DFT results

With r²SCAN+rVV10, we obtain for the reaction Ti(hfac)3* + Hhfac(g) → Ti(hfac)4* + H* (on O) at a top Ti atom (originally bonded to 5 O) on clean (101) surface of anatase TiO2 (surface area of 1.55 nm² per cell) (remark: not checked against measurements; a state may be metastable; crowded by its periodic images) a reaction energy for uptake of the ligand of -0.38 eV.
With r²SCAN+rVV10, we obtain for the reaction Co* + HCOOH(g) → Co(HCOO)* + 0.5 H2(g) at the added Co atom (originally bonded to 3 Co) on Co(0001) with an adatom (1.31 nm² cell) (remark: not checked against measurements; a state may be metastable) a reaction energy for uptake of the ligand of -1.76 eV.
With rev-vdW-DF2//r²SCAN+rVV10, we obtain for the reaction Zn* + CF3COOH(g) → Zn(CF3COO)* + H* (on O) at a top Zn atom (originally bonded to 3 O) on clean (10-10) facet of wurtzite-structure ZnO (surface area of 1.34 nm² per cell) (remark: not checked against measurements) a reaction energy for uptake of the ligand of -2.20 eV.
With r²SCAN+rVV10, we obtain for the reaction Cu(HCOO)* + Cl* + HCOOH(g) → Cu(HCOO)2* + HCl(g) at a top Cu atom (originally bonded to 4 Cl) on (001) surface of CuCl2 (surface area of 1.67 nm² per cell) (remark: not checked against measurements; a lower magnetic state may exist; a state may be metastable) a reaction energy for uptake of the ligand of 0.45 eV.
Calculations on the reaction Mg* + F* + HI(g) → MgI* + HF(g) at a top Mg atom (originally bonded to 5 F) on (110) surface of MgF2 (surface area of 1.58 nm² per cell) with rev-vdW-DF2//r²SCAN+rVV10 (remark: not checked against measurements) yield a reaction energy for uptake of the ligand of 0.64 eV.
With HSE06-D3(BJ)//r²SCAN+rVV10, we obtain for the reaction Hf* + PMe3(g) → Hf(PMe3)* at a top Hf atom (originally bonded to 6 F) on amorphous HfF4 (1.39 nm² cell) (remark: not checked against measurements; one site of one small amorphous model) a reaction energy for uptake of the ligand of -1.64 eV.
Calculations on the reaction GaI* + F* + HI(g) → GaI2* + HF(g) at a top Ga atom (originally bonded to 3 F and 2 O) on fluorinated β-Ga2O3(010) with 11.6×10¹⁴ F/cm² (surface area of 1.37 nm² per cell) with rev-vdW-DF2//r²SCAN+rVV10 (remark: not checked against measurements; a state may be metastable; the surface is metastable, as it has a lower form) yield a reaction energy for uptake of the ligand of 0.37 eV.
With HSE06-D3(BJ)//r²SCAN+rVV10, we obtain for the reaction Al(CH3COO)2* + CH3COOH(g) → Al(CH3COO)3* + H* (on O) at a top Al atom (originally bonded to 3 O) on amorphous Al2O3 at zero adsorbate coverage (surface area of 1.11 nm² per cell) (remark: not checked against measurements; one patch of a glass that a learned potential made) a reaction energy for uptake of the ligand of -1.42 eV.